Computed values

Mo-doped (10-11)[1-210] symmetric tilt grain boundary in hcp Ru, substituting for Ru, 2.53 solute atoms per nm² by LAK + Landauer transport (remark: the same calculation in r2SCAN missed its lab check on pure metals' clean boundaries; may not be converged) => solute contribution to the specific grain boundary resistance 0.063 fΩ m², specific resistance 0.351 fΩ m², average electron reflection coefficient 36.4 %, G/A (Landauer) 1.037 ×10¹⁵ S/m²
O at the symmetric Σ9 (221)[1-10] tilt GB in Cu (fcc), interstitial, 1.3 solute atoms per nm² by r²SCAN + Landauer transport (remark: this method missed its lab check on pure metals' clean boundaries; may not be converged) => solute contribution to the specific grain boundary resistance 0.12 fΩ m², specific resistance 0.369 fΩ m², average electron reflection coefficient 29.6 %, G/A (Landauer) 0.8022 ×10¹⁵ S/m²
Σ3 (111) symmetric tilt grain boundary about the [1-10] axis in CsCl-type NiAl, with Co substituting for Al, 3.52 solute atoms per nm² by PBEsol + Landauer transport (remark: the same calculation in r2SCAN missed its lab check on pure metals' clean boundaries; what a magnetic solute adds depends strongly on the functional; may not be converged) => solute contribution to the specific grain boundary resistance 0.534 fΩ m², specific resistance 1.21 fΩ m², average electron reflection coefficient 56.8 %, G/A (Landauer) 0.4682 ×10¹⁵ S/m²
C in place of Si at the (011) twin boundary in C54-phase TiSi2, 3.53 solute atoms per nm², with a the shortest axis and c the longest by PBEsol + Landauer transport (remark: the same calculation in r2SCAN missed its lab check on pure metals' clean boundaries) => solute contribution to the specific grain boundary resistance 0.153 fΩ m², specific resistance 0.931 fΩ m², average electron reflection coefficient 36.3 %, G/A (Landauer) 0.3897 ×10¹⁵ S/m²